Relaxed structures from a DFT study of the etch step F(g) → F (on its neighbour Si), with the surface's Si-Si parted (the first reaction of F• near the Ge-Si back bond of (*Ge)(*Si)(*SiF)GeF) on Si0.5Ge0.5(100)-(2×1), with one F on each dimer atom

They can include metastable forms and reference structures, such as a clean host or a free molecule. Learned potentials proposed many of the starting structures, and made any amorphous part.

A slab (F9Ge28H16Si28), relaxed in r2SCAN+rVV10 with the first 32 atoms held:
81
Lattice="11.0667 0 0 0 11.0667 0 0 0 25" pbc="T T F"
H 3.598 0.842 6.015
H 9.121 0.841 6.005
H 4.704 1.916 6.021
H 10.257 1.954 6.036
H 0.807 3.582 6.037
H 6.372 3.599 6.016
H 1.93 4.685 6.029
H 7.483 4.721 6.046
H 9.133 6.326 6.044
H 3.584 6.371 6
H 4.724 7.489 6.036
H 10.237 7.505 6.044
H 0.831 9.102 6.049
H 6.342 9.119 6.042
H 1.928 10.234 6.016
H 7.467 10.225 6.018
Ge 2.767 0 6.959
Ge 8.3 0 6.959
Si 0 2.767 6.959
Ge 5.533 2.767 6.959
Ge 2.767 5.533 6.959
Si 8.3 5.533 6.959
Si 0 8.3 6.959
Si 5.533 8.3 6.959
Si 1.383 1.383 8.343
Ge 6.917 1.383 8.343
Si 4.15 4.15 8.343
Ge 9.683 4.15 8.343
Si 1.383 6.917 8.343
Si 6.917 6.917 8.343
Ge 4.15 9.683 8.343
Ge 9.683 9.683 8.343
Si 5.529 -0.001 9.729
Si 2.738 2.787 9.689
Si 0.05 5.519 9.708
Ge 5.535 5.536 9.727
Si 8.256 8.302 9.686
Ge 0.022 0.03 9.783
Ge 8.329 2.743 9.789
Ge 2.733 8.295 9.755
Ge 9.665 6.905 10.987
Ge 4.075 1.337 11.051
Si 1.373 4.128 11.111
Si 6.934 4.16 11.065
Si 1.453 9.741 11.127
Ge 6.887 9.667 11.136
Si 9.713 1.396 11.206
Ge 4.158 6.939 11.199
Ge 5.518 2.781 12.38
Si 8.309 5.519 12.375
Ge 11.052 8.339 12.378
Si 0.055 2.752 12.562
Ge 2.728 5.503 12.608
Si 5.543 8.309 12.629
Si 2.913 10.913 12.554
Ge 8.314 11.062 12.615
Si 1.449 1.261 13.769
Ge 9.686 4.207 13.849
Si 6.974 6.831 13.797
Ge 6.806 1.403 13.919
Ge 1.287 6.972 13.921
Si 9.74 9.642 13.903
Ge 4.204 4.111 13.962
Si 4.366 9.46 14.353
Ge 3.233 2.171 15.106
Ge 7.754 3.333 15.114
Si 6.046 5.117 15.125
Ge 8.786 7.769 15.08
Si 0.431 10.664 15.083
Si 5.004 0.484 15.24
Si 10.532 6.039 15.161
Ge 2.146 8.922 15.179
F 5.084 8.509 15.515
F 0.021 0.069 16.547
F 5.71 5.547 16.616
F 10.891 5.619 16.649
F 2.713 2.609 16.71
F 8.229 2.938 16.739
F 8.299 8.191 16.694
F 5.473 0.368 16.758
F 2.267 8.441 16.85
